Computed values

Within SG4, Sn₂CuAu (P1, No. 1) is found to have a density of states within about 0.4 eV of the Fermi level of 0.376 states/eV per atom.

A sheet of Cu2ZrS3 (P21/m) (1 layer) was studied in MACE-MPA-0+D3(BJ) (machine-learned potential), where its cleavage energy equals 0.68 J/m2.